Calculated properties

ScAlO3 [R3c, No. 161] / DFT-HSE06 / calculated Eg^dir 6.749 eV
Co2PtAl4 [Cm, No. 8] / DFT (LDA) / density of states N(E) averaged over approximately EF ± 0.2 eV 0.647 states/eV per atom / spin polarization near the Fermi level -21.56 % / highest spin moment of any atom 0.336 Bohr magnetons
Sr2ZrHfO6 [Cm, No. 8] / HSE06@PBE / calculated band-gap energy 5.5 eV
TiMoS4 [P-6m2, No. 187], at 2 gigapascals / optB88-vdW / calculated band-gap energy 0.0 eV
bcc Au / revPBE / density of states N(E) averaged over approximately EF ± 0.2 eV 0.295 states/eV per atom / average band velocity magnitude at EF 13.66 10⁵ m/s
CeTi2Ga2Sb [P4mm, No. 99] / MACE-MPA-0 (machine-learned potential) / atomic volume 21 A^3/atom
PtNiGeSi [P4mm, No. 99] / rSCAN / density of states N(E) averaged over approximately EF ± 0.2 eV 0.247 states/eV per atom / average band velocity magnitude at EF 6.436 10⁵ m/s
Li4AuCuSb2 [R3m, No. 160] / optB88-vdW / lowest q = 0 optical phonon frequency ν_opt (minus sign if imaginary) 23.37 cm^-1